Calculated properties

## α-AlF3(01-12) with one added AlF3 unit, reaction Al* + 3 F* + 3 H2O(g) → Al(OH)3(g) + 3 HF(g) at the added Al atom (originally bonded to 5 F), 1.92 nm² cell
RPBE//r2SCAN+rVV10 results
remark: r2SCAN+rVV10 missed its lab check on which materials etch
overall reaction energy per removed atom: 3.29 eV